r²SCAN+rVV10 predicts that a polar o-phase (Pca21) Hf0.5Zr0.5O2 (011) film with 8 layers of metal ions and vacuum on both sides (1 H2O adsorbed for every 37 Å² of each face, alternately stacked Hf and Zr planes, polar direction parallel to c) (remark: not checked against measurements; includes the effect of the field from its faces' net charge; it may have no barrier to the lower form; only metastable) has an excess stress per surface in the direction of the 5.25 Å cell edge (positive values tensile) of -1.18 N/m, a surface excess stress per side of the slab, at right angles to the 5.25 Å cell axis (negative if compressive) of 0.10 N/m and an abs. excess shear stress (per face, along the 5.25 Å cell axis) of 0.25 N/m.